- MgIrRuMnC [Pmmm]: PBEsol+SOC (remark: not the ground state) magnetization M 0.62 μB/atom
- YCo₂Mg₃ [P6/mmm]: r2SCAN+rVV10 (remark: doubtful: it includes the strain energy of another functional's geometry) E_form 0.19 eV per atom
- Bi₃InS₆ [R3m], 1.5 GPa: HSE06+D3 average volume per atom 24.2 Å3/atom
- epsilon1-Cu₃Ge [Pmmn], ε_[100] = -2%, uniaxial: DFT (r2SCAN) distance from Cu to its farthest first-shell neighbor 2.687 angstrom, ⟨ε_⊥⟩ 0.711 %
- CoPtNi₃Al₅ [I4/mmm]: MACE-MPA-0 (machine-learned potential) bulk modulus K 181 GPa
- MnPtFe₆ [P-6m2]: DFT-PBEsol (remark: doubtful) bulk modulus K 230 GPa
- ordered Hf₂.₅Zr₀.₅C [C2]: SevenNet-0 (machine-learned potential) E_form -0.53 eV per atom
- MoCo₅ [Cmmm]: SevenNet-l3i5 (machine-learned potential) bulk modulus K 223 GPa